crystal; system; method; remark; binding energy Eb of the gallium 2p3/2 level with respect to the vacuum level of the surface without adsorbates (calibrated to one measured line) [eV]
InGaZnO4 (amorphous, bare surface); "surface Ga atom (bonded to 4 O, and to I of the adsorbate; 1.8 Å below the adsorbate-free surface's top heavy atom) beside intact adsorbed SiH2I2, surface coverage 0.86 nm⁻²"; HSE06 ΔSCF on r2SCAN+rVV10 geometries; "its lab check passed, but had no case like this; one small patch, and a learned potential made the glass; its calibration, in a metal, may not carry over; at best metastable, as a reacted form is lower"; 1122.99